low quartz (SiO$_2$), substitutional S impurity at the O site adjacent to a substitutional C impurity at the Si site, charge -1, spin 1/2, about C1 symmetry, nucleus: Si with 4 O at 1.60 to 1.62 Å, 2.71 Å from the atom with the most spin / DD-PBE0 on HSE06 geometries (remark: a lower, rearranged state exists; the isotropic part lacks core polarization) / isotropic hyperfine constant a(²⁹Si) -7.69 MHz / ²⁹Si dipolar hyperfine coupling T (A∥ = a$_{iso}$ + 2T) -1.80 MHz